Relaxed structures from a DFT study of the reaction NH3(g) + Cl* → NH2* + HCl(g) (exchange with a surface group; the molecule's H atom bonds to the surface group's Cl atom, and the rest of the molecule stays on the surface) at a surface In atom on otherwise clean InN(10-10)

They can include metastable forms and reference structures, such as a clean host or a free molecule. Learned potentials proposed many of the starting structures, and made any amorphous part.

A slab (ClH17In48N48), relaxed in r2SCAN+rVV10 with the first 48 atoms held:
114
Lattice="14.1508 0 0 0 11.4112 0 0 0 27.5" pbc="T T F"
H 0 5.147 6
H 3.538 5.147 6
H 7.075 5.147 6
H 10.613 5.147 6
H 0 10.852 6
H 3.538 10.852 6
H 7.075 10.852 6
H 10.613 10.852 6
H 0 2.487 6.701
H 3.538 2.487 6.701
H 7.075 2.487 6.701
H 10.613 2.487 6.701
H 0 8.193 6.701
H 3.538 8.193 6.701
H 7.075 8.193 6.701
H 10.613 8.193 6.701
In 0 0 7.658
In 3.538 0 7.658
In 7.075 0 7.658
In 10.613 0 7.658
N 0 2.165 7.658
N 3.538 2.165 7.658
N 7.075 2.165 7.658
N 10.613 2.165 7.658
In 0 5.706 7.658
In 3.538 5.706 7.658
In 7.075 5.706 7.658
In 10.613 5.706 7.658
N 0 7.87 7.658
N 3.538 7.87 7.658
N 7.075 7.87 7.658
N 10.613 7.87 7.658
In 1.769 2.853 8.68
In 5.307 2.853 8.68
In 8.844 2.853 8.68
In 12.382 2.853 8.68
N 1.769 5.018 8.68
N 5.307 5.018 8.68
N 8.844 5.018 8.68
N 12.382 5.018 8.68
In 1.769 8.558 8.68
In 5.307 8.558 8.68
In 8.844 8.558 8.68
In 12.382 8.558 8.68
N 1.769 10.723 8.68
N 5.307 10.723 8.68
N 8.844 10.723 8.68
N 12.382 10.723 8.68
N 1.776 2.139 10.707
N 5.307 2.128 10.696
N 8.837 2.139 10.707
N 12.382 2.135 10.709
In 1.766 5.651 10.734
In 5.307 5.667 10.722
In 8.847 5.651 10.734
In 12.382 5.652 10.741
N 1.769 7.831 10.703
N 5.307 7.843 10.706
N 8.844 7.831 10.703
N 12.382 7.833 10.704
In 1.766 11.37 10.734
In 5.307 11.361 10.737
In 8.848 11.37 10.734
In 12.382 11.364 10.736
In 0.006 2.844 11.705
In 3.555 2.832 11.72
In 7.057 2.832 11.72
In 10.608 2.844 11.705
In -0.001 8.55 11.698
In 3.533 8.563 11.691
In 7.081 8.563 11.691
In 10.614 8.55 11.698
N 0.003 4.999 11.773
N 3.55 4.992 11.755
N 7.063 4.992 11.755
N 10.61 4.999 11.773
N 0 10.704 11.764
N 3.532 10.711 11.761
N 7.081 10.711 11.761
N 10.614 10.704 11.764
N 0.006 2.118 13.792
N 3.556 2.143 13.783
N 7.057 2.143 13.783
N 10.607 2.118 13.792
In 3.488 5.659 13.82
In 7.125 5.659 13.82
N 0.003 7.815 13.782
N 3.537 7.808 13.775
N 7.076 7.808 13.775
N 10.611 7.815 13.782
In 0 5.659 13.893
In 10.613 5.66 13.892
In 3.526 11.396 13.877
In 7.088 11.396 13.878
In 10.616 11.372 13.881
In 14.148 11.373 13.881
In 1.771 8.707 14.545
In 5.306 8.725 14.503
In 8.842 8.707 14.545
In 12.382 8.7 14.548
In 1.784 2.981 14.575
In 8.83 2.982 14.575
In 12.382 2.993 14.557
N 5.306 4.965 14.733
In 5.307 2.8 14.832
N 1.774 5.012 14.834
N 8.839 5.012 14.834
N 12.382 5.014 14.829
N 1.767 10.725 14.813
N 5.307 10.731 14.766
N 8.846 10.724 14.813
N 12.382 10.72 14.818
H 5.306 5.238 15.718
Cl 5.303 2.365 17.158

A slab (ClH20In48N49), relaxed in r2SCAN+rVV10 with the first 48 atoms held:
118
Lattice="14.1508 0 0 0 11.4112 0 0 0 27.5" pbc="T T F"
H 0 5.147 6
H 3.538 5.147 6
H 7.075 5.147 6
H 10.613 5.147 6
H 0 10.852 6
H 3.538 10.852 6
H 7.075 10.852 6
H 10.613 10.852 6
H 0 2.487 6.701
H 3.538 2.487 6.701
H 7.075 2.487 6.701
H 10.613 2.487 6.701
H 0 8.193 6.701
H 3.538 8.193 6.701
H 7.075 8.193 6.701
H 10.613 8.193 6.701
In 0 0 7.658
In 3.538 0 7.658
In 7.075 0 7.658
In 10.613 0 7.658
N 0 2.165 7.658
N 3.538 2.165 7.658
N 7.075 2.165 7.658
N 10.613 2.165 7.658
In 0 5.706 7.658
In 3.538 5.706 7.658
In 7.075 5.706 7.658
In 10.613 5.706 7.658
N 0 7.87 7.658
N 3.538 7.87 7.658
N 7.075 7.87 7.658
N 10.613 7.87 7.658
In 1.769 2.853 8.68
In 5.307 2.853 8.68
In 8.844 2.853 8.68
In 12.382 2.853 8.68
N 1.769 5.018 8.68
N 5.307 5.018 8.68
N 8.844 5.018 8.68
N 12.382 5.018 8.68
In 1.769 8.558 8.68
In 5.307 8.558 8.68
In 8.844 8.558 8.68
In 12.382 8.558 8.68
N 1.769 10.723 8.68
N 5.307 10.723 8.68
N 8.844 10.723 8.68
N 12.382 10.723 8.68
N 1.775 2.138 10.702
N 5.297 2.132 10.699
N 8.836 2.139 10.708
N 12.393 2.139 10.71
In 1.765 5.649 10.732
In 12.385 5.648 10.742
In 5.305 5.663 10.723
In 8.847 5.651 10.734
N 1.768 7.829 10.7
N 5.309 7.841 10.704
N 8.844 7.832 10.704
N 12.381 7.831 10.702
In 1.764 11.374 10.728
In 5.305 11.368 10.734
In 8.848 11.371 10.735
In 12.385 11.37 10.736
In 0.022 2.847 11.728
In 3.538 2.838 11.737
In 7.053 2.829 11.717
In 10.613 2.842 11.698
In 0 8.541 11.696
In 3.532 8.55 11.687
In 7.08 8.566 11.688
In 10.615 8.552 11.695
N 0.004 5.004 11.775
N 3.549 4.999 11.755
N 7.063 4.99 11.756
N 10.61 4.998 11.773
N 0.004 10.697 11.764
N 3.528 10.7 11.754
N 7.078 10.715 11.765
N 10.617 10.706 11.767
N 0.02 2.128 13.794
N 7.06 2.143 13.79
N 10.606 2.118 13.786
N 3.534 2.153 13.777
In 3.459 5.642 13.825
In 7.121 5.665 13.817
N 0.008 7.813 13.783
N 3.533 7.805 13.775
N 7.073 7.815 13.774
N 10.614 7.819 13.78
In 3.528 11.409 13.841
In 0.026 5.644 13.901
In 10.62 5.663 13.891
In 7.086 11.395 13.882
In 10.62 11.374 13.885
In 14.146 11.386 13.861
In 12.39 2.994 14.532
In 1.772 8.709 14.543
In 5.299 8.73 14.496
In 8.843 8.708 14.54
In 12.388 8.702 14.541
In 8.836 2.994 14.561
N 5.303 4.968 14.73
In 5.291 2.807 14.79
In 1.78 2.929 14.773
N 8.839 5.022 14.834
N 12.387 5.015 14.826
N 1.771 10.734 14.841
N 5.295 10.738 14.772
N 8.847 10.725 14.818
N 12.392 10.723 14.828
N 1.775 5.002 14.869
H 5.301 5.238 15.715
H 1.834 0.659 16.23
N 1.911 1.629 16.61
H 2.836 1.739 17.032
Cl 5.167 2.373 17.153
H 1.212 1.765 17.331

A slab (ClH20In48N49), relaxed in r2SCAN+rVV10 with the first 48 atoms held:
118
Lattice="14.1508 0 0 0 11.4112 0 0 0 27.5" pbc="T T F"
H 0 5.147 6
H 3.538 5.147 6
H 7.075 5.147 6
H 10.613 5.147 6
H 0 10.852 6
H 3.538 10.852 6
H 7.075 10.852 6
H 10.613 10.852 6
H 0 2.487 6.701
H 3.538 2.487 6.701
H 7.075 2.487 6.701
H 10.613 2.487 6.701
H 0 8.193 6.701
H 3.538 8.193 6.701
H 7.075 8.193 6.701
H 10.613 8.193 6.701
In 0 0 7.658
In 3.538 0 7.658
In 7.075 0 7.658
In 10.613 0 7.658
N 0 2.165 7.658
N 3.538 2.165 7.658
N 7.075 2.165 7.658
N 10.613 2.165 7.658
In 0 5.706 7.658
In 3.538 5.706 7.658
In 7.075 5.706 7.658
In 10.613 5.706 7.658
N 0 7.87 7.658
N 3.538 7.87 7.658
N 7.075 7.87 7.658
N 10.613 7.87 7.658
In 1.769 2.853 8.68
In 5.307 2.853 8.68
In 8.844 2.853 8.68
In 12.382 2.853 8.68
N 1.769 5.018 8.68
N 5.307 5.018 8.68
N 8.844 5.018 8.68
N 12.382 5.018 8.68
In 1.769 8.558 8.68
In 5.307 8.558 8.68
In 8.844 8.558 8.68
In 12.382 8.558 8.68
N 1.769 10.723 8.68
N 5.307 10.723 8.68
N 8.844 10.723 8.68
N 12.382 10.723 8.68
N 1.772 2.141 10.709
N 5.316 2.137 10.701
N 8.84 2.13 10.697
N 12.365 2.137 10.71
In 8.851 5.649 10.734
In 12.38 5.647 10.741
In 1.765 5.652 10.735
In 5.308 5.666 10.717
N 1.771 7.832 10.705
N 5.304 7.841 10.701
N 8.845 7.832 10.704
N 12.385 7.831 10.701
In 1.762 11.371 10.732
In 5.312 11.374 10.728
In 8.851 11.366 10.737
In 12.376 11.369 10.74
In 3.556 2.841 11.702
In 7.089 2.833 11.735
In 10.585 2.832 11.745
In 14.138 2.843 11.696
N 7.056 4.993 11.744
In 3.537 8.554 11.688
In 7.078 8.556 11.687
In 10.618 8.556 11.696
In 14.147 8.551 11.696
N 0.007 4.999 11.776
N 3.553 5.002 11.77
N 10.613 4.989 11.76
N 0.002 10.705 11.767
N 3.54 10.706 11.755
N 7.07 10.706 11.762
N 10.615 10.709 11.778
N 3.54 2.147 13.776
N 10.572 2.129 13.815
N 14.14 2.117 13.784
N 7.103 2.16 13.778
In 7.14 5.637 13.808
In 3.499 5.675 13.831
N 0.008 7.82 13.783
N 3.556 7.829 13.792
N 7.038 7.796 13.769
N 10.63 7.793 13.762
In 3.518 11.396 13.84
In 7.116 0.002 13.856
In 10.602 5.633 13.88
In 14.143 5.663 13.895
In 10.602 11.387 13.912
In 14.144 11.373 13.884
In 1.755 3.002 14.528
In 8.845 8.644 14.517
In 1.768 8.717 14.541
In 12.374 8.699 14.542
In 5.32 8.767 14.514
In 12.353 2.98 14.564
In 5.329 2.799 14.734
In 8.838 2.949 14.847
N 5.307 4.939 14.784
N 1.782 5.025 14.843
N 8.836 5.034 14.819
N 12.384 5.005 14.823
N 1.778 10.737 14.825
N 8.834 10.655 14.778
N 12.383 10.717 14.823
N 5.308 10.785 14.825
H 5.33 5.262 15.753
H 5.332 0.651 16.254
N 5.414 1.624 16.63
H 6.35 1.725 17.041
Cl 8.622 2.1 17.109
H 4.715 1.773 17.349

A slab (H19In48N49), relaxed in r2SCAN+rVV10 with the first 48 atoms held:
116
Lattice="14.1508 0 0 0 11.4112 0 0 0 27.5" pbc="T T F"
H 0 5.147 6
H 3.538 5.147 6
H 7.075 5.147 6
H 10.613 5.147 6
H 0 10.852 6
H 3.538 10.852 6
H 7.075 10.852 6
H 10.613 10.852 6
H 0 2.487 6.701
H 3.538 2.487 6.701
H 7.075 2.487 6.701
H 10.613 2.487 6.701
H 0 8.193 6.701
H 3.538 8.193 6.701
H 7.075 8.193 6.701
H 10.613 8.193 6.701
In 0 0 7.658
In 3.538 0 7.658
In 7.075 0 7.658
In 10.613 0 7.658
N 0 2.165 7.658
N 3.538 2.165 7.658
N 7.075 2.165 7.658
N 10.613 2.165 7.658
In 0 5.706 7.658
In 3.538 5.706 7.658
In 7.075 5.706 7.658
In 10.613 5.706 7.658
N 0 7.87 7.658
N 3.538 7.87 7.658
N 7.075 7.87 7.658
N 10.613 7.87 7.658
In 1.769 2.853 8.68
In 5.307 2.853 8.68
In 8.844 2.853 8.68
In 12.382 2.853 8.68
N 1.769 5.018 8.68
N 5.307 5.018 8.68
N 8.844 5.018 8.68
N 12.382 5.018 8.68
In 1.769 8.558 8.68
In 5.307 8.558 8.68
In 8.844 8.558 8.68
In 12.382 8.558 8.68
N 1.769 10.723 8.68
N 5.307 10.723 8.68
N 8.844 10.723 8.68
N 12.382 10.723 8.68
N 1.749 2.126 10.678
N 5.323 2.126 10.68
N 8.826 2.148 10.728
N 12.404 2.144 10.728
In 8.846 5.645 10.739
In 12.391 5.641 10.748
In 1.751 5.654 10.73
In 5.318 5.669 10.718
N 1.757 7.829 10.7
N 5.322 7.839 10.7
N 8.841 7.83 10.707
N 12.383 7.829 10.704
In 1.758 11.364 10.729
In 5.308 11.364 10.73
In 8.848 11.375 10.737
In 12.388 11.372 10.741
In 3.534 2.855 11.633
In 10.618 2.842 11.712
N 3.551 5.016 11.731
In 3.534 8.528 11.676
In 10.616 8.549 11.696
In 7.08 8.565 11.699
In 14.146 8.553 11.707
N 3.535 10.667 11.718
In 0.04 2.831 11.772
In 7.038 2.827 11.754
N 0.004 4.988 11.783
N 7.062 4.988 11.774
N 10.609 4.999 11.777
N 0.001 10.709 11.785
N 7.077 10.719 11.776
N 10.614 10.707 11.767
N 3.52 2.111 13.584
N 10.614 2.124 13.806
In 3.468 5.647 13.804
In 7.105 5.659 13.837
N 0.009 7.795 13.784
N 3.553 7.806 13.774
N 7.054 7.817 13.794
N 10.609 7.817 13.781
In 3.51 11.394 13.785
N 0.087 2.137 13.884
N 7.004 2.157 13.876
In 0.038 5.622 13.914
In 10.622 5.657 13.894
In 0.013 11.392 13.909
In 7.078 11.401 13.887
In 10.619 11.372 13.886
In 1.774 8.699 14.534
In 8.841 8.707 14.538
In 12.394 8.693 14.538
In 5.291 8.768 14.512
In 8.831 2.993 14.57
In 12.418 2.982 14.571
In 5.143 2.766 14.792
In 1.929 2.907 14.807
N 5.292 4.928 14.762
N 8.835 5.024 14.84
N 12.388 5.009 14.829
N 1.794 10.719 14.822
N 8.839 10.728 14.822
N 12.386 10.714 14.822
N 5.276 10.784 14.805
N 1.798 4.989 14.855
H 5.262 5.258 15.728
N 3.584 2.465 16.37
H 3.577 1.499 16.694
H 3.59 3.048 17.203
